Calculated properties

Calculations on W$_2$SSe$_3$ in P-3m1 with r2SCAN+D3(BJ) yield a formation energy of -0.70 eV per atom.
Calculations on Fe3CoNi8 in Pmmm with PBEsol yield a formation energy of -0.07 eV per atom.
Calculations on the chromium titanium hafnium nitride CrTiHfN$_3$ in P3m1 with PBEsol yield a formation energy of -1.48 eV per atom.
With SevenNet-0 (machine-learned potential), we obtain for TeSiO$_4$ in Cmmm a formation energy of -1.55 eV per atom.
With LDA, we obtain for WNbS$_2$Se$_2$ in P3m1 (remark: doubtful: it includes the strain energy of another functional's geometry) a formation energy of -0.92 eV per atom.
Calculations on AlYBN$_3$ in P3m1 with PBE (remark: doubtful: it includes the strain energy of another functional's geometry) yield a formation energy of -0.85 eV per atom.
With PBEsol, we obtain for Hg4SSeTe2 in P-42m a formation energy of -0.14 eV per atom.
With LDA, we obtain for In3GaSb4 in Pm a formation energy of -0.10 eV per atom.